A vanadium dopant on a Mg site (6-fold site) in tetragonal magnesium orthotitanate (1 in 8) was studied in hybrid DFT (HSE06), where its computed width of the largest electronic gap close to E_F equals 2.863 eV, its computed E_LUMO − E_HOMO equals 1.832 eV, its net magnetic moment of the simulation cell (spin only) equals 3 Bohr magnetons and its largest local spin magnetic moment μ_spin equals 2.220 Bohr magnetons.
Ge(N) in AgNCO [P2₁/m] (1 in 8) was studied in DFT (r2SCAN), where its computed width of the largest electronic gap close to E_F equals 1.524 eV and its computed E_LUMO − E_HOMO equals 0.671 eV.